formula	space group	method	remark	net moment [μB per atom]
KAgCu2Cl4	I222	r2SCAN+rVV10	-	0.0
Cr2SiO6	P42/mnm	r2SCAN+U	-	0.4
CoReO4	C2/m	r2SCAN+U+rVV10	-	0.0
MnIrSi	P-62m	r2SCAN	-	1.3
YMgTl	P-62m	r2SCAN	-	0.0
ceria (ceric oxide)	Fm-3m	r2SCAN	-	0.0
Na3SrMnO5	P1	r2SCAN	-	0.0
BaGa2Se4	I422	PBE	-	0.0
IrBrCl2	C2/m	r2SCAN+rVV10	-	0.0
Cs2HgSnS4	Fddd	PBE	-	0.0
BaCe2ThO6	P-3m1	r2SCAN+U	the magnetic order is undecided	0.2
Si5Br12	R3	r2SCAN+D4	-	0.0
Na3Cu2OsO6	P-1	r2SCAN	-	0.0
RbHg2F6	Fm-3m	r2SCAN	-	0.0
K4WO4Te	Cm	r2SCAN+rVV10	-	0.0
alpha-praseodymium metaborate	-	r2SCAN+rVV10	4f moments left out	0.0
Cs2NaNiF6	C2/m	r2SCAN+U	the magnetic order is undecided	0.1
rocksalt magnesium monosulfide	Fm-3m	r2SCANh	-	0.0
VPO3	P-31c	r2SCAN+U	-	0.6
Na3Li3OS2	I-4m2	r2SCANh	-	0.0
La3Pt4In4	Pbam	r2SCAN	-	0.0
LuMn3CoB	P6/mmm	r2SCAN	-	1.7
Ta5B12	P6/mmm	PBE	-	0.0
CaPt6B3	P-6m2	r2SCAN	-	0.0
MgW3H5	R3m	r2SCAN	-	0.0
BaAgCuO4	Amm2	r2SCAN+rVV10	-	0.0
Sr2AuAs	P21/m	r2SCAN	-	0.0
Li3Fe2O5	C2/m	r2SCAN	-	0.7
indium monobromide	Cmcm	r2SCAN+rVV10	-	0.0
Cs2Pt	Fm-3m	PBE	-	0.0
tricarbon tetranitride	R3m	r2SCAN+rVV10	-	0.0
LiMnAs	P4/nmm	r2SCAN	-	0.0